{"compound": "Ba2ZrPbO6", "space_group": "Fm-3m", "system": "+1% uniaxial strain along [111], other dimensions held", "method": "GGA-PBEsol", "strain energy per atom [meV atom⁻¹]": 1.090, "σ_uniaxial (tensile > 0) [GPa]": 2.300}
{"compound": "CsRb2I3", "space_group": "P-3m1, #164", "method": "GGA-PBEsol", "remark": "without LO-TO splitting", "maximum zone-center phonon frequency (no LO-TO splitting) [cm^-1]": 88}
{"compound": "SrLaYAg", "space_group": "P4mm", "system": "on the lattice of CaLaYAg", "method": "WC", "remark": "doubtful", "⟨vF⟩ [10⁵ m/s]": 3.079}
{"compound": "Ni2SnIn", "space_group": "P4/mmm", "method": "HSE06 hybrid DFT", "remark": "without LO-TO splitting", "maximum zone-center phonon frequency (no LO-TO splitting) [cm^-1]": 194}
{"compound": "Mn3Si", "space_group": "Fm-3m", "lab value": "ordered moment 0.19 μB (D0_3, for Mn, 4.2 K, B/D sites)", "method": "HISS", "density of states within about 0.2 eV of the Fermi energy [states/eV per atom]": 0.423, "spin polarisation in the vicinity of the Fermi level [%]": -60.96, "highest spin magnetic moment among all atomic sites [μB]": 4.333}
{"compound": "MgRh2Si", "space_group": "Fm-3m, #225", "method": "HSE06 hybrid DFT", "density of states within about 0.2 eV of the Fermi energy [states/eV per atom]": 0.175, "⟨vF⟩ [10⁵ m/s]": 7.190}
{"compound": "CsTiO6Cl", "space_group": "P312, #149", "method": "r2SCAN meta-GGA", "lattice parameter a [Å]": 4.898, "c [Å]": 6.688, "mass density [g/cm^3]": 3.731, "mean nearest-neighbour (NN) spacing [Å]": 1.855, "shortest Cl nearest-neighbour distance [Å]": 1.674, "maximum distance from Cl to its first-shell neighbors [Å]": 1.674}
{"compound": "WRu2Cu", "space_group": "P4/mmm", "method": "DFT-LDA", "atomic volume [Å3/atom]": 13.3}
{"compound": "Mg2Cu3S4Te", "space_group": "R3m, #160", "system": "uniaxial strain ε = -1.5% along [0001]", "method": "HSE06 hybrid DFT", "atomic volume [Å3/atom]": 21.0}
{"compound": "Sr2BiI", "space_group": "R-3m, #166", "method": "DFT-LDA", "me* [mₑ]": 0.32}
{"compound": "YTiGe", "space_group": "P4/nmm, #129", "system": "in the YZrGe lattice", "method": "WC", "density of states within about 0.2 eV of the Fermi energy [states/eV per atom]": 1.062}
{"compound": "LuSc3N4", "space_group": "P4/mmm, #123", "method": "DFT-LDA", "density of states within about 0.2 eV of the Fermi energy [states/eV per atom]": 0.044}
{"compound": "Ti3NbAl4", "space_group": "Pm", "method": "HSE06 hybrid DFT", "atomic volume [Å3/atom]": 16.1}
{"compound": "RuPt5", "space_group": "Cmmm, #65", "method": "r²SCAN+rVV10", "computed energy band gap [eV]": 0.00}
{"compound": "K2ThSnSeS3", "space_group": "Pm", "method": "GGA-PBEsol", "formation energy [eV/atom]": -1.37}
{"compound": "Mg2Cd3ZnSe6", "space_group": "C222, #21", "method": "PET-OMAD-S (machine-learned potential)", "bulk modulus [GPa]": 51}